Within HSE06 on r2SCAN geometries, a Ga atom (bonded to 4 O at 1.82 to 1.88 Å) in amorphous InGaZnO4 (cooled at 270 K/ps) (defect-free, quenched sample 2) (remark: such values missed their lab check; a learned potential made the glass) is found to have a ⁷¹Ga QCC (C_Q) of -18.3 MHz.